| Compound | Symmetry | Case | Method | Remark | Result |
|---|---|---|---|---|---|
| 4H-SiC | P63mc | interstitial Fe, 4H polytype, charge 0, spin 1, about C3v symmetry, nucleus: C with 4 Si at 1.88 to 1.89 Å, 4.63 Å from the atom with the most spin, mean of 3 alike | r2SCAN on HSE06 geometries | in a test radical the isotropic part was over 25% off the all-electron value | isotropic ¹³C hyperfine coupling constant 4.80 MHz; axial component b of the carbon-13 hyperfine tensor (A∥ = a + 2b) 0.83 MHz |
| cubic diamond (C) | - | substitutional As, charge 0, spin 1/2, about C3v symmetry, nucleus: C with 3 C at 1.52 Å and 1 As at 1.79 Å, 1.79 Å from the atom with the most spin | DD-PBE0 on HSE06 geometries | the cell is far too small for this state | isotropic ¹³C hyperfine coupling constant 84.0 MHz; axial component b of the carbon-13 hyperfine tensor (A∥ = a + 2b) 2.02 MHz; Voronoi atomic spin population ρ 0.030 electrons |